At the r2SCAN+rVV10 level, VScSi [Immm] shows an E_form of -0.7 eV per atom.
According to DFT (r2SCAN), MoSc6O12 [R-3] has a ρ of 4.31 g/cm3, a formation energy with respect to competing phases of 9 meV per atom and a cohesion energy of 6.86 eV per atom.
At the hybrid DFT (HSE06) level, Ta3GdO9 [P2_1/m] shows a calculated direct band gap of 5.05 eV and a calculated band-gap energy (incl. SOC) of 4.84 eV.
According to r2SCAN+rVV10, Ruddlesden–Popper Sn2Ba3O7 has a ρ of 6.87 g/cm3, a formation energy with respect to competing phases of -1 meV per atom and a cohesion energy of 5.40 eV per atom.
According to DFT (r2SCAN), Zr6CO2 [P-31m] has a ρ of 6.71 g/cm3, a formation energy with respect to competing phases of 71 meV per atom, a cohesion energy of 6.79 eV per atom and a N(EF) of 0.82 per eV per atom.
According to r2SCAN+rVV10, Zr2ScN3 [Immm] has a net spin moment of 0.0 μ_B/atom.
At the RPBE level, the (1 1 0) face of Fe3Al (triiron aluminide) [Fm-3m] (remark: on (110), next to Al and Fe) shows a DFT-RPBE energy of side-by-side N2 dissociation products of -0.68 eV.
At the DFT (r2SCAN) level, MgBaSi [P4/nmm] shows a ρ of 3.71 g/cm3, a formation energy with respect to competing phases of -98 meV per atom, a cohesion energy of 3.28 eV per atom and a N(EF) of 0.08 per eV per atom. As measured, it has a density of 3.81 g/cm³ (anti-PbFCl type, directly measured density).